Computed values

Within RPBE//r2SCAN+rVV10, the ligand transfer F* + MoO2Cl2 → Cl* + MoO2FCl, which hands Cl to a top Zn atom (originally bonded to 4 F and 1 O) on fluorinated (10-10) facet of wurtzite-phase ZnO carrying 11.9 F per square nanometre (1.34 nm² surface cell) (remark: r2SCAN+rVV10 missed its lab check on barriers; a lower path may exist; a more strongly bound state lies off this path; includes a rearrangement after desorption; other bonds change too; the surface is metastable, as it has a lower form) is found to have a largest cumulative energy rise from any state to a later one on the reaction and desorption pathway of 0.83 eV.
The point defect Fe_i in α-aluminum oxide (M_tot = 0 μ_B at q = +2, M_tot = 1 μ_B at q = +1, metastable state at q = +1) was studied in r²SCAN (remark: the spin is unsure; a lower electronic state was found; a real capture probably passes through an excited state; such barriers missed their lab check, and real ones can be far lower), where its ΔEb for e⁻ capture (Marcus), initial charge state +2 equals 0.28 eV, its classical thermal barrier for hole capture from the 1D configuration-coordinate model, starting charge state +1 equals 1.35 eV and its activation barrier for capture of a hole at charge +1, Marcus model equals 1.13 eV.